DFT (r2SCAN) gives Na2SnO3 (C2/c) a mean interatomic distance between sodium and its 5 nearest neighbouring atoms of 2.365 Å.
DFT (r2SCAN) gives monoclinic Cs₂KNa₃H₄F₂ (C2) a mean interatomic distance between sodium and its 5 nearest neighbouring atoms of 2.346 Å and a mean interatomic distance between potassium and its 5 nearest neighbouring atoms of 2.554 Å.